Relaxed structures from a DFT study of Ru on Al's site in InAl3P4 (P-43m)

They can include metastable forms and reference structures, such as a clean host or a free molecule. Learned potentials proposed many of the starting structures, and made any amorphous part.

A periodic cell (Al17In6P24Ru, charge +3), relaxed in DD-RSH-CAM:
48
Lattice="-5.5794 -5.5794 5.5794 -5.5794 5.5794 5.5794 -5.5794 0 -11.1589" pbc="T T T"
P -7.006 1.59 -7.136
Al -8.39 -2.715 -5.614
In -11.124 0.009 -5.572
In -5.518 -0.006 -5.538
Al -8.368 2.863 -5.529
P -7.069 -1.434 -4.124
P -9.707 1.485 -4.132
P -12.609 4.112 -4.117
P -9.759 -3.975 -3.992
P -12.6 -1.535 -4.005
Ru -11.172 -2.759 -2.773
Al -2.792 -0.009 -2.78
Al -8.368 0.05 -2.822
Al -11.167 2.793 -2.778
Al -13.973 0.046 -2.736
Al -5.595 2.802 -2.745
P -7.057 -4.086 -1.471
P -9.743 -1.524 -1.546
P -4.112 -1.465 -1.457
P -15.277 -1.443 -1.438
P -7.046 1.448 -1.44
P -12.635 1.487 -1.43
P -9.723 4.113 -1.441
Al -8.364 -2.815 0.026
In -11.216 0.01 0.01
In -5.569 -0.007 -0.006
In -0.073 -0.013 -0.028
Al -8.369 2.779 0.01
P -7.045 -1.446 1.441
P -9.719 -4.09 1.487
P -12.627 -1.421 1.503
P -9.681 1.426 1.45
P -4.111 1.492 1.496
P -7.058 4.117 1.471
Al -2.785 -0.014 2.741
Al -5.58 -2.775 2.76
Al -8.38 -0.042 2.8
Al -11.146 2.788 2.77
Al -5.617 2.784 2.824
Al -13.971 -0.007 2.861
P -7.032 -4.086 4.111
P -4.134 -1.423 4.101
P -9.711 -1.452 4.153
P -7.081 1.424 4.151
Al -8.39 -2.816 5.566
In -11.183 -0.003 5.594
Al -8.387 2.779 5.594
P -9.711 1.446 7.041

A periodic cell (Al17In6P24Ru, charge -3, net moment 2 μB), relaxed in DD-RSH-CAM:
48
Lattice="-5.5794 -5.5794 5.5794 -5.5794 5.5794 5.5794 -5.5794 0 -11.1589" pbc="T T T"
P -7.04 -1.422 -9.681
Al -8.383 0.022 -8.294
P -7.079 1.494 -7.052
P -9.708 -1.485 -7
Al -8.353 -2.849 -5.554
In -5.647 0.038 -5.628
Al -8.39 2.731 -5.604
In -11.092 -5.54 -5.531
In -11.206 -0.068 -5.509
P -9.667 -4.08 -4.103
P -7.034 -1.462 -4.111
P -9.715 1.435 -4.1
P -12.581 -1.533 -4.047
Ru -11.165 -2.9 -2.784
Al -5.589 -2.784 -2.79
Al -2.793 0.022 -2.79
Al -11.161 2.772 -2.791
Al -8.403 -0.043 -2.742
P -7.039 -4.12 -1.458
P -9.731 -1.535 -1.535
P -12.604 1.437 -1.48
P -7.042 1.487 -1.463
P -9.704 4.155 -1.477
P -4.123 -1.445 -1.448
In -11.11 -0.069 -0.077
Al -8.394 -2.728 -0.043
In -5.597 0.022 0.006
Al -8.395 2.816 -0.012
P -9.694 -4.123 1.427
P -12.612 -1.482 1.419
P -9.722 1.468 1.449
P -7.038 4.14 1.449
P -7.038 -1.448 1.481
P -4.124 1.462 1.458
Al -13.941 0.021 2.714
Al -11.157 -2.785 2.755
Al -5.587 -2.787 2.825
Al -8.37 0.04 2.791
Al -5.574 2.796 2.791
P -9.703 -1.452 4.099
P -7.019 1.47 4.131
P -4.128 4.118 4.11
P -7.05 -4.126 4.152
Al -8.343 -2.728 5.623
In -11.143 0.022 5.569
Al -8.347 2.813 5.596
P -9.702 1.483 7.046
Al -8.333 -0.043 8.32

A periodic cell (Al17In6P24Ru, charge -1), relaxed in DD-RSH-CAM:
48
Lattice="-5.5794 -5.5794 5.5794 -5.5794 5.5794 5.5794 -5.5794 0 -11.1589" pbc="T T T"
P -7.048 -1.406 -9.672
P -9.714 -1.467 -7.014
P -7.158 1.566 -7.027
In -5.604 0.095 -5.662
Al -8.286 -2.786 -5.616
In -11.135 -5.485 -5.501
In -11.197 -0.088 -5.488
Al -8.456 2.793 -5.538
P -6.986 -1.42 -4.163
P -9.584 -4.017 -4.127
P -9.738 1.434 -4.086
P -12.564 -1.576 -3.965
Ru -11.163 -2.991 -2.792
Al -13.941 -0.044 -2.783
Al -8.381 -0.047 -2.796
Al -2.792 0.019 -2.789
Al -11.163 2.802 -2.789
P -9.757 -1.585 -1.616
P -6.995 -4.114 -1.468
P -4.114 -1.459 -1.461
P -12.585 1.434 -1.488
P -7.054 1.456 -1.482
P -9.694 4.17 -1.487
Al -8.384 -2.771 -0.07
In -11.119 -0.09 -0.097
In -5.598 0.002 -0.012
Al -8.383 2.806 -0.025
P -9.687 -4.106 1.43
P -12.605 -1.463 1.435
P -7.057 -1.465 1.442
P -9.704 1.427 1.409
P -4.166 1.464 1.469
P -7.047 4.123 1.462
Al -13.905 0.037 2.748
Al -11.136 2.793 2.749
Al -11.151 -2.79 2.776
Al -5.593 -2.789 2.802
Al -8.371 0.006 2.79
Al -2.835 0.038 2.835
Al -5.605 2.793 2.829
P -7.056 -4.104 4.15
P -9.684 -1.468 4.135
P -7.038 1.427 4.17
P -4.174 4.156 4.163
In -11.14 0.002 5.589
Al -8.357 2.806 5.606
Al -8.357 -2.769 5.651
P -9.689 1.459 7.062

A periodic cell (Al17In6P24Ru, charge -2, net moment 1 μB), relaxed in DD-RSH-CAM:
48
Lattice="-5.5794 -5.5794 5.5794 -5.5794 5.5794 5.5794 -5.5794 0 -11.1589" pbc="T T T"
P -7.029 -1.396 -9.673
Al -8.374 0.073 -8.316
P -9.672 -1.454 -7.02
P -7.109 1.573 -7.004
Al -8.297 -2.825 -5.614
In -5.625 0.085 -5.629
In -11.104 -5.497 -5.53
In -11.2 -0.095 -5.513
Al -8.441 2.762 -5.536
P -9.641 -4.004 -4.149
P -12.58 -1.598 -4.063
P -7.01 -1.443 -4.141
P -9.737 1.41 -4.077
Ru -11.157 -2.926 -2.772
Al -5.576 -2.778 -2.798
Al -13.902 -0.082 -2.818
Al -8.408 -0.082 -2.752
Al -2.787 0.015 -2.785
Al -11.156 2.791 -2.788
Al -5.601 2.795 -2.817
P -9.73 -1.59 -1.497
P -12.574 1.414 -1.496
P -7.065 1.462 -1.475
P -9.703 4.183 -1.481
P -7.017 -4.108 -1.439
P -4.113 -1.452 -1.445
In -11.111 -0.087 -0.057
Al -8.362 -2.747 0.001
In -5.6 0.014 -0.002
Al -8.397 2.816 -0.023
P -12.64 -1.45 1.449
P -9.712 1.461 1.44
P -4.141 1.474 1.445
P -9.69 -4.113 1.454
P -7.017 -1.449 1.494
P -7.042 4.129 1.451
Al -13.945 0.078 2.736
Al -5.554 -2.786 2.823
Al -8.369 0.029 2.795
Al -5.585 2.797 2.805
P -7.044 -4.112 4.135
P -9.716 -1.453 4.097
P -4.147 4.13 4.14
P -7.024 1.454 4.152
Al -8.367 -2.746 5.59
In -11.133 0.015 5.587
Al -8.339 2.816 5.611
P -9.669 1.46 7.063

A periodic cell (Al17In6P24Ru, charge -2, net moment 3 μB), relaxed in DD-RSH-CAM:
48
Lattice="-5.5794 -5.5794 5.5794 -5.5794 5.5794 5.5794 -5.5794 0 -11.1589" pbc="T T T"
P -7.031 -1.44 -9.69
Al -8.366 0.004 -8.311
P -9.709 -1.472 -7.005
P -7.058 1.464 -7.042
Al -8.366 -2.837 -5.555
In -5.629 0.018 -5.607
Al -8.369 2.742 -5.594
In -11.192 -0.032 -5.536
P -9.677 -4.115 -4.107
P -7.038 -1.46 -4.107
P -9.71 1.447 -4.107
Ru -11.158 -2.794 -2.785
Al -5.59 -2.782 -2.782
Al -8.379 -0.009 -2.75
Al -2.788 0.015 -2.786
Al -11.158 2.78 -2.786
P -7.038 -4.125 -1.453
P -9.675 -1.47 -1.466
P -12.605 1.448 -1.464
P -7.02 1.482 -1.456
P -9.703 4.137 -1.463
P -4.122 -1.45 -1.448
Al -8.375 -2.749 -0.011
In -16.683 0.019 0.032
In -11.12 -0.032 -0.039
In -5.585 0.009 0.012
Al -8.379 2.807 -0.006
P -9.696 -4.127 1.442
P -12.605 -1.47 1.432
P -7.033 -1.452 1.486
P -9.71 1.475 1.462
P -4.117 1.454 1.463
P -7.032 4.132 1.456
Al -13.947 0.005 2.741
Al -11.152 -2.782 2.761
Al -5.585 -2.783 2.826
Al -8.368 0.028 2.795
Al -5.566 2.797 2.79
P -7.041 -4.128 4.147
P -9.701 -1.456 4.102
P -7.025 1.476 4.126
Al -8.358 -2.749 5.601
In -11.148 0.009 5.572
Al -8.357 2.806 5.596
P -9.716 1.481 7.045
P -7.056 -1.467 7.053
Al -8.355 -0.009 8.337
P -9.696 -1.462 9.694
